Calculated properties

With GGA-PBEsol, we obtain for O$_6$PbSc$_2$Sn (space group R-3) a directionally averaged hole effective mass (harmonic mean) of 6.169 m_0.
With rSCAN, we obtain for MgS$_3$Se$_2$Zn$_4$ (space group R3m) (-2.4% biaxial strain in the (0001) plane) a directionally averaged hole effective mass (harmonic mean) of 0.416 m_0.
Calculations on Al$_2$GaInN$_6$Sc$_2$ (space group P1) with SCAN yield a directionally averaged hole effective mass (harmonic mean) of 0.654 m_0.
Calculations on rhombohedral aluminum fluoride with WC (remark: doubtful) yield a directionally averaged hole effective mass (harmonic mean) of 3.304 m_0.